DFT results

ordered Hf0.75Zr0.25P in P3m1 by PET-OMAD-S (machine-learned potential) (remark: without LO-TO splitting) → highest zone-center phonon frequency 388 cm⁻¹
Rb2GeBr2I2 in I4/mmm, +2% biaxial strain in the (001) plane by DFT-LDA → mean electron effective mass 0.17 electron masses